First-principles data

HSE06 hybrid DFT gives a •N≡Ga2Al dangling bond with an added F, near the interface of Si3N4 on polar-face Al0.25Ga0.75N (1.0 Å into the Al0.25Ga0.75N from interface 2, the N face, (000-1), of Al0.25Ga0.75N against Si3N4) (remark: one site in one model; shallow levels aren't counted; a lower structure may be missing; the passivant doesn't stay bonded at the defect; the defect moves or rebonds away from this site; a nearby site is lower; a lower state of another sort isn't counted; its depth differs with its charge) a stable charge with the Fermi level at the VBM of Al0.25Ga0.75N of 0.00 e and a stable charge with the Fermi level at the CBM of Al0.25Ga0.75N of -2 e. r2SCAN meta-GGA gives an N vacancy plus H close to the interface between Al2O3 and the (0001) face of Al0.25Ga0.75N (1.5 Å into the Al0.25Ga0.75N from interface 1, the Ga face, (0001), of Al0.25Ga0.75N against Al2O3) (remark: one site in one model; shallow levels aren't counted; the passivant doesn't stay bonded at the defect; includes a wider rearrangement of the stack; its depth differs with its charge) a stable charge with the Fermi level at the VBM of Al0.25Ga0.75N of 4 e and a stable charge with the Fermi level at the CBM of Al0.25Ga0.75N of 0.00 e.